crystal, space group, theory, result
NaCa6Mn7Te14, P-3, r2SCAN, incompressibility 46 GPa
MgPt₇, Fm3̄m, r2SCAN, V/N 15.2 A^3/atom